First-principles data

harmonic transition-state theory on r²SCAN+rVV10//rev-vdW-DF2 predicts that dissociation of adsorbed Ru(OH) into Ru* and OH* on Ru(101̄1) (remark: the same calculation in rev-vdW-DF2 missed its lab check on barriers) has a log10 of the forward rate constant in s⁻¹ (200 °C) of 3.6, a log10 of the forward rate constant in s⁻¹ (300 °C) of 5.0, a log10 of the forward rate constant in s⁻¹ (400 °C) of 5.9 and a log10 of the backward rate constant in s⁻¹ (300 °C, per site at unit coverages) of 7.3.
r²SCAN+rVV10 predicts that a vacuum-separated HfO₂ (111) slab containing 5 cation planes and constructed from the non-centrosymmetric orthorhombic structure (space group Pca2_1) (P ∥ c, 4 H₂O(ads) per face and 1 H⁺ transferred (+ face → − face) per 45 Å² cell) (remark: not checked against measurements; some molecules are loosely bound and turn easily; sensitive to the arrangement of H) has a vacuum level at the polarization's positive face minus that at its negative face of 1.00 eV and a change in ionisation energy from the bare film (from the bulk band edge, mean of both faces) of -1.67 eV.
harmonic transition-state theory on r²SCAN+rVV10//rev-vdW-DF2 predicts that dissociation of adsorbed C₂H₅ into CH₃CH* and H* on Si-terminated Mo₅Si₃(110) (remark: the same calculation in rev-vdW-DF2 missed its lab check on barriers; the barrier may be too low, as DFT didn't follow the whole path) has a log10 of the forward rate constant in s⁻¹ (200 °C) of 5.1, a log10 of the forward rate constant in s⁻¹ (300 °C) of 6.4, a log10 of the forward rate constant in s⁻¹ (400 °C) of 7.4 and a log10 of the backward rate constant in s⁻¹ (300 °C, per site at unit coverages) of 4.7.
r²SCAN+rVV10 predicts that one In atom on free-standing graphene with a divacancy whose 4 rim atoms are replaced by N and O in turn (remark: not checked against measurements) has a barrier to pass through the sheet from where it lands of 2.26 eV.
RPBE//rev-vdW-DF2 predicts that F adlayer on the Mo(321) surface (simulation cell of 1.11 nm² in the surface plane) (remark: the surface itself rearranges; may be far too high, as forms that rebuild the surface were set aside) has a mean formation energy per adsorbate (21.6 per nm², against F2(g)) of -3.06 eV and a mean formation energy per adsorbate (23.4 per nm², against F2(g)) of -2.96 eV.
LAK on r²SCAN geometries predicts that a Zn atom (bonded to 3 O at 1.84 to 1.99 Å) in amorphous InGaZnO₄ with a low mass density of 4.75 g cm⁻³ (quenched structure 6, no defects) (remark: such values missed their lab check; a learned potential made the glass) has a quadrupole coupling C_Q of ⁶⁷Zn of 51.5 MHz.
PBEsol predicts that the band of the torsion of CH3 bonded to Si (3 modes per cell) at the reacting site after the step O-H* + SiMe2(NMe2)2 → O-SiMe2(NMe2)* + HNMe2 on hydroxylated α-Al₂O₃(0001) surface with 15.3 bridging OH groups per nm² (lateral cell size 1.4 nm²) (remark: such values missed their lab check in r2SCAN+rVV10; the product may have lower forms; less sure, as it couples to atoms that were held) has a harmonic wavenumber (intensity-weighted mean) of 325 cm-1.
r²SCAN with semicore states predicts that an O atom (bonded to 1 In, 1 Ga and 1 Zn at 1.81 to 2.38 Å) in amorphous In-Ga-Zn oxide (In:Ga:Zn = 3:2:1) (defect-free, quenched sample 2) (remark: such values missed their lab check; a learned potential made the glass) has a quadrupole coupling C_Q of ¹⁷O of -3.66 MHz.
DD-PBE0 predicts that a single N-for-O substitution in an amorphous oxide with cation composition In:Ga:Zn = 1:2:1 (Ga–O bond distances of 1.82, 1.85 and 2.09 Å at this oxygen site before the defect is introduced) (remark: a learned potential made the glass; not checked against measurements, and a related check on crystals missed; a single hole may be bound too weakly; one site in one model; includes a lasting rearrangement of the glass) has an effective correlation energy U of -0.68 eV.
HISS gives one absorbed water molecule (undissociated or split into a hydroxyl pair) in an amorphous oxide with cation ratio In:Ga:Zn = 4:2:3 (at a site beside a void where it rests at charge 0 as two hydroxyls, with O bonded to Zn at 2.00 Å, In at 2.28 Å, In at 2.30 Å, and O bonded to Ga at 1.92 Å, In at 2.25 Å) (remark: a learned potential made the glass; not checked against measurements, and a related check on crystals missed; one site in one model) an energy as two hydroxyls less that as the whole molecule of -1.01 eV.
r2SCAN predicts that (Sr, Sn)-codoped w-GaN with Sr on 8.33% and Sn on 8.33% of cation sites (0 GPa, Ga₄₀Sr₄Sn₄N₄₈ quasirandom supercell, single configuration) (remark: not checked against measurements) has a lattice constant a of 3.276 Å and a lattice constant c of 5.303 Å.
r2SCAN predicts that a sulfur-on-titanium substitution in B1 TiC (remark: not checked against measurements) has a relaxation volume of 2.7 Å³, a slope of the formation energy with tensile biaxial strain in the (001) plane of -66 meV/% and a slope of the formation energy with tensile strain under uniaxial stress along [100] of -27 meV/%.
optB88-vdW//rev-vdW-DF2 gives RhCl(CO)₂ on Si-terminated MnP-type RhSi(011), axes b < a < c (remark: the same calculation in rev-vdW-DF2 missed its lab check on binding energies) a harmonic free energy of adsorption at 10 Pa (200 °C) of -2.03 eV, a harmonic free energy of adsorption at 10 Pa (300 °C) of -1.74 eV and a harmonic free energy of adsorption at 10 Pa (400 °C) of -1.45 eV.
r²SCAN+rVV10//rev-vdW-DF2 gives C₂H₅* dissociation into CH₃* and CH₂* on the Al/Sc-terminated Al₃Sc(111) surface (remark: not checked against measurements) a reaction energy (each species adsorbed separately) of -0.33 eV.
ωB97M-V/SMD//B3LYP-D4 with no outer waters predicts that the aqueous half-reaction [RuF2(OH)2(H2O)2] + H⁺ + e⁻ ⇌ [RuF2(OH)(H2O)3] (remark: this method missed its lab check; the method's mean absolute error on like measurements is 0.49 V) has a standard reduction potential vs SHE of 0.85 V.
ωB97M-V//ωB97X-D3(BJ) predicts that the gas-phase fragmentation reaction [Rh(NH₂)(OAc)₂]⁺ → [NH₂]⁺ + Rh(OAc)₂ (remark: not checked against measurements) has a dissociation energy at 0 K of 4.92 eV.
r²SCAN ΔSCF on r²SCAN+rVV10 geometries predicts that an O atom (bonded to Mo, and to Zr of the surface) of intact adsorbed MoO2Cl2 on hydroxylated monoclinic ZrO2(-111), with 4.5 bridging OH per nm² (coverage 0.75 per nm²) (remark: not checked against measurements; a bond of the surface opens) has a core-level O 1s binding-energy shift (relative to O bonded to Mo in gaseous MoO2Cl2) of -2.79 eV, an initial-state part of the O 1s shift (relative to O bonded to Mo in gaseous MoO2Cl2) of -1.18 eV and a final-state (screening) part of the O 1s shift (relative to O bonded to Mo in gaseous MoO2Cl2) of -1.61 eV.
r²SCAN-D4//ωB97X-D3(BJ) gives the electron-induced heterolytic dissociation CHF₂CF₂CHF₂ → CHF₂CF₂⁻ + CHF₂⁺ in the gas phase (parent molecule: 1,1,2,2,3,3-hexafluoropropane) (remark: not checked against measurements) a thermochemical threshold energy at 0 K of 11.03 eV.
PBEsol gives the band of the skeletal bend at Si bonded to C, two O and Si (mixed with the skeletal bend at Si bonded to four Si; the higher in wavenumber of 2 such; one mode per cell) at the reacting site after the step Si-H* + Si(nPr)(OMe)3 → Si-Si(nPr)(OMe)2* + MeOH on H/Si(100)-(2×1) at 1 ML coverage (one H on each dimerized Si) (lateral cell size 1.2 nm²) (remark: not checked against measurements; the product may have lower forms; rough, from few k-points) an infrared intensity (per cell, summed over both in-plane directions) of 18 km/mol.
transition-state theory on optB88-vdW//r²SCAN+rVV10 gives the reaction O-H* + Hf(NMe2)4 → O-Hf(NMe2)3* + HNMe2 (Hf(NMe2)4 = tetrakis(dimethylamido)hafnium) at a full inhibitor layer of trimethoxy(propyl)silane (bound by Si(nPr)(OMe)3 + H* → SiC5H13O2* + CH4O; 2.0 per nm²), less one molecule per cell, on amorphous TiO2 with 4.1 OH per nm² (1.46 nm² cell, gas at 10 Pa) (remark: not checked against measurements; from a constrained structure, not a true saddle; one patch of a glass that a learned potential made; with estimated vibrations) a log10 of the net rate per site in s⁻¹, ignoring competing reactions (150 °C) of 4.1, a log10 of the net rate per site in s⁻¹, ignoring competing reactions (250 °C) of 3.7 and a log10 of the net rate per site in s⁻¹, ignoring competing reactions (350 °C) of 2.3.
ωB97M-V//ωB97X-D3(BJ) gives the gas-phase dissociation AlMe2(nPr)⁺ → AlMe(nPr)⁺ + CH3 (remark: not checked against measurements) a dissociation energy at 0 K of 1.12 eV.
r2SCAN gives a selenium-on-nitrogen substitution in 2H-AlN (in the q = -1 charge state) an on-site force constant of Se (softest direction) of 15.9 eV/Å², an on-site force constant of Se (intermediate direction) of 19.2 eV/Å² and an on-site force constant of Se (stiffest direction) of 19.7 eV/Å².
r²SCAN-D4//ωB97X-D3(BJ) gives the gas-phase dissociative electron attachment e⁻ + GeMe3(NMe2) → GeMe3 + NMe2⁻ (remark: not checked against measurements) a thermochemical threshold energy at 0 K of 2.54 eV.
r2SCAN predicts that Br on O's site in wurtzite ZnO (space group P63mc) (charge +1) (remark: such values missed their lab check, which had only other elements) has an initial-state Zn 2p binding-energy shift from the perfect crystal (one atom 2.5 Å from the defect's centre, the lower in value of 2 sorts there) of 1.02 eV, an initial-state Zn 2p binding-energy shift from the perfect crystal (mean over 3 atoms 2.5 Å from the defect's centre, the higher in value of 2 sorts there) of 1.18 eV and an initial-state Zn 2p binding-energy shift from the perfect crystal (one atom 3.3 Å from the defect's centre) of 0.47 eV.
PBEsol on rescaled r²SCAN geometries predicts that diffusion of interstitial boron in AlTi₂C (space group P6₃/mmc, No. 194) (remark: not checked against measurements) has a migration barrier for diffusion within the (001) plane (without zero-point energy) of 1.05 eV and a migration barrier for diffusion within the (001) plane (with zero-point energy from r2SCAN) of 1.03 eV.
r²SCAN on r²SCAN+rVV10 geometries gives one H2O molecule in organosilicate glass (SiCOH) with CH3/Si = 2/3 (Si₂₇C₁₈O₄₅H₅₄ model) (bottleneck of one cell, d(center–nearest atom) = 2.37 Å in the unperturbed host, guest–host d_min = 2.08 Å for H···H) (remark: not checked against measurements; the glass is a bond-switching model; a lower path may be missing) a barrier to permeation (highest point of the easiest path through the glass, relative to the free gas) of -0.08 eV and a barrier to diffusion (highest point of the easiest path through the glass, relative to the lowest site) of 0.32 eV.
harmonic transition-state theory on rev-vdW-DF2 gives the reaction Al(C2H5)3* → Al(C2H5)2* + C2H5* on Al/Ni-terminated NiAl(110) precovered with 6.4 Cl per nm² (simulation cell of 0.94 nm² in the surface plane) (remark: this method missed its lab check on clean surfaces' barriers; the layer rearranges into a higher form than its reference, and a lower one may exist; it may split as it lands; the search may have missed a lower arrangement of the layer; may be too fast, as any rise to the separated fragments isn't counted) a log10 of the forward rate constant in s⁻¹ (200 °C) of 10.1, a log10 of the forward rate constant in s⁻¹ (300 °C) of 10.3 and a log10 of the forward rate constant in s⁻¹ (400 °C) of 10.5.
PBEsol gives the Σ53 (720)[001] symmetric tilt grain boundary in fcc Al (remark: the same calculation in r2SCAN missed its lab check) a grain boundary energy of 0.569 J/m².
HSE06 predicts that a pair made of a phosphorus-on-silicon substitution and a phosphorus-on-silicon substitution in β-Si₃N₄ (charge -1, spin 1/2, about C1 symmetry, nucleus: N with 2 Si at 1.64 Å, 2.45 Å from the atom with the most spin) (remark: this charge is never the stable one) has a principal ¹⁴N hyperfine value (smallest in size) of 31.1 MHz, a principal ¹⁴N hyperfine value (middle in size) of 31.2 MHz, a principal ¹⁴N hyperfine value (largest in size) of 44.6 MHz and a core-polarization part of the isotropic ¹⁴N hyperfine coupling of -3.78 MHz.
r²SCAN+rVV10 predicts that a short-circuited LaNiO₃/BaTiO₃/LaNiO₃ (001) capacitor with a tetragonal P4mm film and LaO-terminated electrodes (17 cation planes thick, ending in TiO2, cubic perovskite LaNiO3 strained to fit the film, abrupt single-domain model, planes counted from the interface that the polarization points away from) (remark: not checked against measurements) has a density of states at the Fermi level in cation plane 7 of 0.0046 per eV per cation, a density of states at the Fermi level in cation plane 8 of 0.00015 per eV per cation, a density of states at the Fermi level in cation plane 9 of 0.020 per eV per cation, a density of states at the Fermi level in cation plane 10 of 0.00057 per eV per cation, a density of states at the Fermi level in cation plane 11 of 0.071 per eV per cation and a density of states at the Fermi level in cation plane 12 of 0.0017 per eV per cation.
transition-state theory on r²SCAN+rVV10 gives the reaction Si-O + NH3 → Si-NH2 + H-O of one molecule with one Si-O bond in amorphous Si4O5N2 (at one 1.65 Å bond picked for a low transition state, with the attacked Si bonded to 2 O and 2 N, and the leaving O to 2 Si at an angle of 91° to the bond) (remark: not checked against measurements; a learned potential made the glass; no tunnelling or back reaction) a log10 of the prefactor in s⁻¹ (including the zero-point term, 25 °C) of 15.2, a log10 of the rate constant in s⁻¹ (once the molecule is beside the bond, 400 °C) of 9.6, a log10 of the rate per bond in s⁻¹ (in equilibrium with the gas at 1 bar, 400 °C) of 2.7, a log10 of the prefactor in s⁻¹ (including the zero-point term, 400 °C) of 14.0, a log10 of the rate constant in s⁻¹ (once the molecule is beside the bond, 900 °C) of 11.2 and a log10 of the rate per bond in s⁻¹ (in equilibrium with the gas at 1 bar, 900 °C) of 3.6.
LAK on r²SCAN geometries gives an O atom (bonded to 2 In and 1 Zn; 2.75 Å from the defect) at interstitial H (charge -1; as H on metal; nearest metals In at 1.8 Å, In at 2.1 Å, In at 2.9 Å, In at 2.9 Å and In at 3.2 Å) in amorphous In-Ga-Zn oxide (In:Ga:Zn = 10:1:1) (remark: such values missed their lab check; a learned potential made the glass; usually not the lowest form at this charge) a quadrupole coupling C_Q of ¹⁷O of 4.20 MHz.